First-principles data

| crystal | space group | case | method | remark | result |
|---|---|---|---|---|---|
| Ni2AgCuAl2 | Amm2, orthorhombic | +2.4% biaxial strain in the (001) plane | DFT-PBE | - | density of states N(E) averaged over approximately EF ± 0.2 eV 0.398 states/eV per atom |
| RuCo2Cu | Imm2, orthorhombic | - | DFT-PBE | - | density of states N(E) averaged over approximately EF ± 0.2 eV 1.227 states/eV per atom; average band velocity magnitude at EF 2.211 10⁵ m/s; near-EF spin polarization -11.10 %; maximum spin magnetic moment on a single atom 1.418 Bohr magnetons |
| HfMoS4 | - | two-dimensional structure | BLYP | - | density of states N(E) averaged over approximately EF ± 0.2 eV 0.551 states/eV per atom |
| Pb2HgS2Te | I4mm, tetragonal | - | LAK | - | density of states N(E) averaged over approximately EF ± 0.2 eV 0.298 states/eV per atom |
| WMo5 | C2/m, monoclinic | +2% biaxial strain in the (100) plane | WC | - | density of states N(E) averaged over approximately EF ± 0.2 eV 0.597 states/eV per atom |
| α′-Ag3In | Pm-3m | - | LAK | - | density of states N(E) averaged over approximately EF ± 0.2 eV 0.273 states/eV per atom; average band velocity magnitude at EF 13.32 10⁵ m/s |
| ScNbPt2 | Amm2, orthorhombic | - | AM05 | - | density of states N(E) averaged over approximately EF ± 0.2 eV 0.671 states/eV per atom; average band velocity magnitude at EF 3.207 10⁵ m/s |
| ordered MnGeSe1.5Te0.5 | Pm, monoclinic | - | DFT (LDA) | - | density of states N(E) averaged over approximately EF ± 0.2 eV 0.232 states/eV per atom; near-EF spin polarization -17.79 %; maximum spin magnetic moment on a single atom 4.192 Bohr magnetons |
| Ti3Co3Ge2Si | P-6 | at 12 GPa | DFT-r2SCAN | - | density of states N(E) averaged over approximately EF ± 0.2 eV 0.641 states/eV per atom |
| GaAl2 | P-3m1, trigonal | +3% uniaxial strain along [0001], other dimensions held | DFT-PBE | - | density of states N(E) averaged over approximately EF ± 0.2 eV 0.387 states/eV per atom; average band velocity magnitude at EF 14.34 10⁵ m/s; energy difference ΔE with respect to the unstrained lattice 6.028 meV atom⁻¹; longitudinal stress in uniaxial tension (+) or compression (−) 3.614 GPa |
| ordered Cd0.8Zn0.2O | R-3m, rhombohedral | +1.6% biaxial strain in the (0001) plane | DFT (LDA) | doubtful | density of states N(E) averaged over approximately EF ± 0.2 eV 0.035 states/eV per atom |
| SnSeTe | - | sheet, on the lattice of WSeTe | DFT-r2SCAN | doubtful | density of states N(E) averaged over approximately EF ± 0.2 eV 0.576 states/eV per atom |